hexagonal Fe$_{3}$Cr [P6$_{3}$/mmc, no. 194] by MACE-MPA-0 (machine-learned potential) → frequency of the lowest Γ-point optical mode (negative values denote imaginary frequencies) 70.12 cm^-1
Pd5PbGe [P4/mmm] by hybrid DFT (HSE06) → frequency of the lowest Γ-point optical mode (negative values denote imaginary frequencies) 79.09 cm^-1
Ge5C3 [P-43m] by GFN1-xTB (tight binding) → frequency of the lowest Γ-point optical mode (negative values denote imaginary frequencies) 113.0 cm^-1
hexagonal Hf$_{4}$C$_{2}$AsSe [P$\bar{6}$m2, no. 187] by SevenNet-0 (machine-learned potential) → frequency of the lowest Γ-point optical mode (negative values denote imaginary frequencies) 49.83 cm^-1
monoclinic Ga$_{7}$P$_{6}$Sb [Cm, no. 8] by PET-OMAD-S (machine-learned potential) → frequency of the lowest Γ-point optical mode (negative values denote imaginary frequencies) 54.34 cm^-1
rhombohedral GeSb$_{2}$Se$_{2}$Te$_{2}$ [R$\bar{3}$m, no. 166] by DFT-PBEsol → frequency of the lowest Γ-point optical mode (negative values denote imaginary frequencies) -68.43 cm^-1
tetragonal Na$_{2}$HI [P4/mmm, no. 123] by PBEsol+D3 → frequency of the lowest Γ-point optical mode (negative values denote imaginary frequencies) -162.1 cm^-1, energy at which optical absorption first reaches 10 per micrometre 3.462 eV, reflectivity R(λ = 589 nm) 11.72 %, refractive index at 589 nm 2.041, k at 589 nm 0.000, refractive index at 193 nm 1.991
tetragonal Al$_{2}$Co$_{3}$Ta [P4/mmm, no. 123] by DFT-PBEsol → frequency of the lowest Γ-point optical mode (negative values denote imaginary frequencies) 115.3 cm^-1
AmOBr, sheet, both in-plane lattice constants changed by +1.5% by DFT-PBEsol → frequency of the lowest Γ-point optical mode (negative values denote imaginary frequencies) 63.31 cm^-1
orthorhombic AgMg$_{3}$Nb$_{6}$ [Amm2, no. 38] by DFT-PBEsol → frequency of the lowest Γ-point optical mode (negative values denote imaginary frequencies) 67.63 cm^-1
CaPdO3 [P63mc] by DFT-PBEsol → frequency of the lowest Γ-point optical mode (negative values denote imaginary frequencies) -196.2 cm^-1, mean clamped-ion dielectric constant 5.679, mean long-wavelength refractive index 2.383
tetragonal Bi$_{2}$Mg$_{2}$RbCs [P4mm, no. 99] by DFT-PBEsol → frequency of the lowest Γ-point optical mode (negative values denote imaginary frequencies) 49.73 cm^-1
tetragonal PtMoTi$_{2}$ [P4/mmm, no. 123] by hybrid DFT (HSE06) → frequency of the lowest Γ-point optical mode (negative values denote imaginary frequencies) 115.1 cm^-1
cubic ZnCoPtTa [F$\bar{4}$3m, no. 216] by PET-OMat-S (machine-learned potential) (remark: not the ground state) → frequency of the lowest Γ-point optical mode (negative values denote imaginary frequencies) 143.4 cm^-1
galena (PbS), biaxially strained by +1% in the (110) plane by DFT-PBEsol → frequency of the lowest Γ-point optical mode (negative values denote imaginary frequencies) 48.79 cm^-1
hexagonal Co$_{6}$MnMo [P$\bar{6}$m2, no. 187] by MACE-MPA-0 (machine-learned potential) → frequency of the lowest Γ-point optical mode (negative values denote imaginary frequencies) 119.0 cm^-1
cubic InLu$_{3}$C [Pm$\bar{3}$m, no. 221] by DFT-PBEsol → frequency of the lowest Γ-point optical mode (negative values denote imaginary frequencies) 83.03 cm^-1
monoclinic Sn$_{4}$Cu$_{3}$Au [C2/m, no. 12] by PET-MAD-S 1.6 (machine-learned potential) → frequency of the lowest Γ-point optical mode (negative values denote imaginary frequencies) 48.01 cm^-1
tetragonal InMnZr$_{2}$ [P4/mmm, no. 123] by DFT-PBEsol → frequency of the lowest Γ-point optical mode (negative values denote imaginary frequencies) 88.21 cm^-1
trigonal Ga$_{4}$NAsSb$_{2}$ [P3m1, no. 156] by PET-OMat-S (machine-learned potential) → frequency of the lowest Γ-point optical mode (negative values denote imaginary frequencies) 18.70 cm^-1
Pb3HgSSe3 [Cm] by DFT-PBEsol → frequency of the lowest Γ-point optical mode (negative values denote imaginary frequencies) 24.45 cm^-1
ZrSn2PtSe8 [P2/m] by PET-OMat-S+D3(BJ) (machine-learned potential) → frequency of the lowest Γ-point optical mode (negative values denote imaginary frequencies) -75.00 cm^-1
tetragonal CuW$_{6}$Ta [P4/mmm, no. 123] by SevenNet-0 (machine-learned potential) → frequency of the lowest Γ-point optical mode (negative values denote imaginary frequencies) 45.15 cm^-1
rhombohedral InZnPS [R3m, no. 160] by DFT (r2SCAN) → frequency of the lowest Γ-point optical mode (negative values denote imaginary frequencies) 60.42 cm^-1